Task: estimate the r2SCAN molecular dynamics result for one impact of a neutral 35 eV Ar atom on reconstructed amorphous Al2O3 with F (incident along the normal, on a line that passes 1.32 Å from F 0.7 Å above the top and 1.45 Å from Al 0.5 Å below the top, slab at 0 K, at the moment of the greatest force on the projectile) (remark: one trajectory, not a mean; a learned potential made the glass).
Answer: force on the bombarding species 24.4 eV/Å, projectile–O nearest-neighbor distance 1.68 Å, depth of the incident particle beneath the highest host atom (negative when above) -0.10 Å and E_k(projectile) 14.02 eV

Task: estimate the r2SCAN molecular dynamics result for one impact of a neutral 25 eV Ar atom on β-Si3N4(0001) with 6.0 F and 6.0 NH per nm² (incident along the normal, on a line that passes 0.15 Å from H 0.7 Å above the top and 0.52 Å from N 0.2 Å below the top, slab at 0 K, at the moment of the greatest force on the projectile) (remark: one trajectory, not a mean).
Answer: force on the bombarding species 17.9 eV/Å, projectile–H nearest-neighbor distance 1.57 Å and E_k(projectile) 8.09 eV